DFT results

harmonic transition-state theory on rev-vdW-DF2 run on reaction Ir(acac)2* + O* → Ir(acac)* + CH3C(O)2CHC(CH3)O* on Ir(111), acac: acetylacetonate (remark: this method missed its lab check on barriers; the saddle is only one stage's, and another may be higher; a lower path, on which other bonds change too, may exist; a much lower path may exist; DFT didn't follow the whole path) finished: log10 of the forward rate constant in s⁻¹ at 200 °C, per site at unit coverages = -11.6, log10 of the forward rate constant in s⁻¹ at 300 °C, per site at unit coverages = -7.2, log10 of the forward rate constant in s⁻¹ at 400 °C, per site at unit coverages = -4.2, lg(k_rev/s⁻¹) at 300 °C, site-normalised, unit coverages = -7.3
harmonic transition-state theory on r2SCAN+rVV10//rev-vdW-DF2 run on MoO(NH)(OH)(ad) → MoO(H₂O)N(ad) step on the Mo/N termination of β-Mo₂N(001) (remark: the same calculation in rev-vdW-DF2 missed its lab check on barriers) finished: log10 of the forward rate constant in s⁻¹ at 200 °C = -3.1, log10 of the forward rate constant in s⁻¹ at 300 °C = -0.2, log10 of the forward rate constant in s⁻¹ at 400 °C = 1.8, log10 of the reverse rate constant in s⁻¹ at 300 °C = 8.5
harmonic transition-state theory on optB88-vdW//rev-vdW-DF2 run on the reaction NH3* + I* → NH2* + HI* on Al/Sc-terminated Al3Sc(111) (remark: the same calculation in rev-vdW-DF2 missed its lab check on barriers) finished: log10 of the forward rate constant in s⁻¹ at 200 °C, per site at unit coverages = -3.6, log10 of the forward rate constant in s⁻¹ at 300 °C, per site at unit coverages = -0.9, log10 of the forward rate constant in s⁻¹ at 400 °C, per site at unit coverages = 0.9, lg(k_rev/s⁻¹) at 300 °C, site-normalised, unit coverages = 10.2
harmonic transition-state theory on RPBE//rev-vdW-DF2 run on dissociation of Zn(acac)* into Zn* and acac* on Cu(111), acac: acetylacetonate finished: log10 of the forward rate constant in s⁻¹ at 200 °C = -2.0, log10 of the forward rate constant in s⁻¹ at 300 °C = 0.6, log10 of the forward rate constant in s⁻¹ at 400 °C = 2.5, lg(k_rev/s⁻¹) at 300 °C, site-normalised, unit coverages = 11.9
harmonic transition-state theory on r2SCAN+rVV10//rev-vdW-DF2 run on reaction TiCpCl* → TiCl* + (Cp)* on Si-terminated C54-TiSi2(111) precovered with 8.8 Si per nm², lateral cell area: 1.36 nm² (remark: the same calculation in rev-vdW-DF2 missed its lab check on clean surfaces' barriers; the saddle is mainly another motion than the bond's breaking) finished: log10 of the forward rate constant in s⁻¹ at 200 °C = -0.4, log10 of the forward rate constant in s⁻¹ at 300 °C = 2.0, log10 of the forward rate constant in s⁻¹ at 400 °C = 3.7, lg(k_rev/s⁻¹) at 300 °C, site-normalised, unit coverages = 8.9
harmonic transition-state theory on r2SCAN+rVV10//rev-vdW-DF2 run on HCO* dissociation to CO* + H* at the (10-11) surface of ruthenium (remark: the same calculation in rev-vdW-DF2 missed its lab check on barriers) finished: log10 of the forward rate constant in s⁻¹ at 200 °C = 9.5, log10 of the forward rate constant in s⁻¹ at 300 °C = 10.3, log10 of the forward rate constant in s⁻¹ at 400 °C = 10.8, lg(k_rev/s⁻¹) at 300 °C, site-normalised, unit coverages = 2.1
harmonic transition-state theory on optB88-vdW//rev-vdW-DF2 run on CH₂C(C)O* dissociation into CH₂CO* and C* on Rh(111) (remark: the same calculation in rev-vdW-DF2 missed its lab check on barriers) finished: log10 of the forward rate constant in s⁻¹ at 200 °C = 8.5, log10 of the forward rate constant in s⁻¹ at 300 °C = 9.4, log10 of the forward rate constant in s⁻¹ at 400 °C = 10.1, lg(k_rev/s⁻¹) at 300 °C, site-normalised, unit coverages = 6.3
harmonic transition-state theory on optB88-vdW//rev-vdW-DF2 run on dissociation of adsorbed Al(CH₃)Cl into Al(CH₃)* and Cl* on Al-terminated RuAl(100) (remark: the same calculation in rev-vdW-DF2 missed its lab check on barriers) finished: log10 of the forward rate constant in s⁻¹ at 200 °C = 7.4, log10 of the forward rate constant in s⁻¹ at 300 °C = 8.4, log10 of the forward rate constant in s⁻¹ at 400 °C = 9.1, lg(k_rev/s⁻¹) at 300 °C, site-normalised, unit coverages = 12.3
harmonic transition-state theory on optB88-vdW//rev-vdW-DF2 run on the reaction CNH2* → NH2* + C* on Al/Co-terminated CoAl(110) (remark: the same calculation in rev-vdW-DF2 missed its lab check on barriers) finished: log10 of the forward rate constant in s⁻¹ at 200 °C = -1.8, log10 of the forward rate constant in s⁻¹ at 300 °C = 0.8, log10 of the forward rate constant in s⁻¹ at 400 °C = 2.6, lg(k_rev/s⁻¹) at 300 °C, site-normalised, unit coverages = 4.3
harmonic transition-state theory on rev-vdW-DF2 run on the reaction CH3N(C)CH2CH2N(CH)CH3* → CH3N(C)CH2CH2NCH3* + CH* on Al/Ni-terminated NiAl(110) (remark: this method missed its lab check on barriers) finished: log10 of the forward rate constant in s⁻¹ at 200 °C = 6.4, log10 of the forward rate constant in s⁻¹ at 300 °C = 7.6, log10 of the forward rate constant in s⁻¹ at 400 °C = 8.5, lg(k_rev/s⁻¹) at 300 °C, site-normalised, unit coverages = 5.8
harmonic transition-state theory on r2SCAN+rVV10//rev-vdW-DF2 run on BHBr₂* dissociation to BBr₂* + H* at the (111) surface of molybdenum (remark: the same calculation in rev-vdW-DF2 missed its lab check on barriers; only an estimate, as no saddle converged; a reactant or product has no intact minimum; further bonds break past the saddle) finished: log10 of the forward rate constant in s⁻¹ at 200 °C = 6.4, log10 of the forward rate constant in s⁻¹ at 300 °C = 7.6, log10 of the forward rate constant in s⁻¹ at 400 °C = 8.5, log10 of the reactive sticking coefficient at 300 °C = 0.0
harmonic transition-state theory on optB88-vdW//rev-vdW-DF2 run on dissociation of CH₃CHCH₂* into CH₃CHCH* and H* on Si-terminated hexagonal MoSi₂(10-11) (remark: the same calculation in rev-vdW-DF2 missed its lab check on barriers) finished: log10 of the forward rate constant in s⁻¹ at 200 °C = 5.7, log10 of the forward rate constant in s⁻¹ at 300 °C = 6.9, log10 of the forward rate constant in s⁻¹ at 400 °C = 7.8, lg(k_rev/s⁻¹) at 300 °C, site-normalised, unit coverages = 6.7, log10 of the reactive sticking coefficient at 300 °C = -0.1